Simulation summary

## rhombohedral Ba₅MgO₁₅Sc₂W₂ [R3̄m, #166]
HSE06 results
calculated band gap Eg: 4.08 eV